When orthorhombic AlSiP<sub>3</sub>(001) surface (#62) (slab thickness = 12.1 Å) is calculated with r2SCAN, the ionization potential (IP) is 5.33 eV.
We ran r2SCAN on a S<sub>Se</sub> center (site 1 of 2) in rhombohedral Pd<sub>3</sub>CuSe<sub>6</sub> (#146) (1/24 substitution) and found that its cell parameter a is 6.413 Å, its cell length c is 16.74 Å, its mean dopant-site bond length (CN = 4) is 2.436 Å and its relative change in volume per atom is -0.586 %.
We ran PBEsol on hexagonal CaYS<sub>2</sub>(11-20) surface (#194) (slab thickness = 7.7 Å) and found that its work function φ is 2.58 eV.
When orthorhombic ZnSiSbAs (#24) is calculated with r2SCAN, the formation enthalpy is -0.12 eV atom⁻¹.
When a neutral Hf vacancy (next to 2 Hf, 5 Sc and 5 Zr) in Sc3Hf4Zr4 (P-1) (44-atom cell) is calculated with r2SCAN, the density of states N(E) averaged over approximately E<sub>F</sub> ± 0.4 eV is 1.316 states/eV per atom.
We ran HSE06 on hexagonal TaAgS<sub>2</sub>(10-10) surface (#194) (slab thickness = 11.4 Å) (remark: doubtful: the k-mesh, or the interpolation on it, may be too coarse) and found that its work function φ is 4.37 eV.
We ran HSE06 on trigonal PbSn<sub>2</sub>Se<sub>2</sub>Te(11-20) surface (#156) (slab thickness = 8.6 Å) and found that its calculated bandgap energy is 1.35 eV.
When a sheet of trigonal TiSnPtSe<sub>6</sub> (#149) (4-layer) is calculated with rVV10, the EA is 5.54 eV.
We ran PBEsol on tetragonal Fe<sub>5</sub>Co<sub>3</sub>Pd<sub>2</sub>(101) surface (#123) (slab thickness = 5.4 Å) and found that its surface energy σ is 2.53 J/m2.
We ran PBEsol on tetragonal MgZrPd<sub>2</sub>(110) surface (#123) (slab thickness = 4.5 Å) and found that its density of states N(E) averaged over approximately E<sub>F</sub> ± 0.2 eV is 0.588 states/eV per atom.
We ran r2SCAN+SOC on orthorhombic Cs<sub>2</sub>PdH<sub>2</sub> (#58) and found that its directionally averaged hole effective mass (harmonic mean) is 1.930 m_0.
We ran PBEsol on hexagonal Hf<sub>3</sub>IrAl<sub>3</sub>Si<sub>2</sub>(10-10) surface (#189) (slab thickness = 17.0 Å) and found that its surface energy σ is 1.72 J/m2.
When orthorhombic ordered Co<sub>2</sub>Si<sub>0.5</sub>Ge<sub>0.5</sub> (#31) is calculated with r2SCAN (remark: doubtful), the formation energy referenced to the Pnma phases of Co<sub>2</sub>Si and Co<sub>2</sub>Ge is 9.778 meV per atom.
We ran r2SCAN+D3(BJ) on a neutral Pd<sub>Ag</sub> center in tetragonal NbPd<sub>9</sub>Ag<sub>2</sub> (#123) (24-atom supercell, elemental reference states) and found that its formation energy E<sub>f</sub> is -0.01 eV.
When rhombohedral ordered Sc<sub>2</sub>Sn<sub>0.25</sub>Ge<sub>0.75</sub>Se (#166) is calculated with PBEsol, the density of states N(E) averaged over approximately E<sub>F</sub> ± 0.4 eV is 0.322 states/eV per atom and the formation energy referenced to the R-3m phases of Sc<sub>2</sub>GeSe and Sc<sub>2</sub>SnSe is 14.12 meV per atom.
We ran HSE06 on a neutral Pd vacancy (site 3 of 4) in CaZr2Pd9 (P4/mmm) (24-atom cell, from the pure elements) (remark: doubtful: it includes the strain energy of another functional's geometry) and found that its formation energy E<sub>f</sub> is 2.35 eV.
When rhombohedral Fe<sub>7</sub>Pt<sub>6</sub> (#166) is calculated with r2SCAN (remark: doubtful: it includes the strain energy of another functional's geometry), the formation enthalpy is -0.18 eV atom⁻¹.
We ran PET-OMat-S (machine-learned potential) on tetragonal VPd(100) surface (#129) (slab thickness = 4.6 Å) and found that its surface energy σ is 1.73 J/m2.
When Nb2TaMo (Fm-3m) is calculated with PBEsol, the density of states N(E) averaged over approximately E<sub>F</sub> ± 0.4 eV is 1.054 states/eV per atom.
We ran BEEF-vdW on tetragonal ordered TaW<sub>0.5</sub>Mo<sub>1.5</sub>N<sub>2</sub> (#99) and found that its density of states N(E) averaged over approximately E<sub>F</sub> ± 0.2 eV is 0.304 states/eV per atom.
When orthorhombic In<sub>4</sub>GeS<sub>3</sub>(100) surface (#59) (slab thickness = 5.5 Å) is calculated with HSE06 (remark: doubtful: this k-mesh is coarse for a metal), the ionization potential (IP) is 4.93 eV.
We ran r2SCAN on tetragonal ScHfP<sub>2</sub>(110) surface (#141) (slab thickness = 7.4 Å) and found that its density of states N(E) averaged over approximately E<sub>F</sub> ± 0.2 eV is 0.478 states/eV per atom.
When the (11-20) surface of Ti3Pt2NiGe3 (P3m1) (8.2 Å film) is calculated with SOGGA, the ionization potential (IP) is 4.20 eV.
When trigonal LiLuTe<sub>2</sub>(11-20) surface (#164) (slab thickness = 8.4 Å) is calculated with HSE06, the calculated bandgap energy is 2.51 eV.
When trigonal ordered Na<sub>0.5</sub>Li<sub>0.5</sub>BeP (#164) is calculated with r2SCAN, the K<sub>0</sub> is 56 GPa.
When hexagonal Sc<sub>3</sub>CuZn<sub>3</sub>Si<sub>2</sub>(10-10) surface (#189) (slab thickness = 16.6 Å) is calculated with r2SCAN+D3(BJ), the surface energy σ is 2.06 J/m2.
We ran r2SCAN on SrCaMg4Pt2 (Pm) and found that its V/N is 23.8 Å3/atom.
When a neutral V<sub>Zr</sub> center in cubic ZrAuCu<sub>4</sub> (#216) (24-atom supercell, elemental reference states) is calculated with r2SCAN+SOC, the formation energy E<sub>f</sub> is 3.31 eV.
When a neutral V<sub>Bi</sub> center in hexagonal TiBiSe<sub>2</sub> (#187) (simulation box of 36 atoms) is calculated with r2SCAN, the density of states N(E) averaged over approximately E<sub>F</sub> ± 0.4 eV is 0.419 states/eV per atom, the spin polarization ratio near the Fermi energy is 40.02 % and the maximum local spin moment is 0.692 Bohr magnetons.
When a neutral V<sub>La</sub> center in tetragonal La<sub>2</sub>Ir<sub>3</sub>PtSn<sub>4</sub> (#115) (30-atom supercell, elemental reference states) is calculated with PET-MAD-S 1.6 (machine-learned potential), the formation energy E<sub>f</sub> is 4.02 eV.
We ran HSE06 on hexagonal Ti<sub>3</sub>Ir<sub>2</sub>Zn<sub>3</sub>(10-10) surface (#189) (slab thickness = 12.0 Å) and found that its work function φ is 3.98 eV.
We ran PET-OMAD-S (machine-learned potential) on tetragonal Ti<sub>4</sub>VGe<sub>3</sub> (#140) and found that its K<sub>0</sub> is 141 GPa.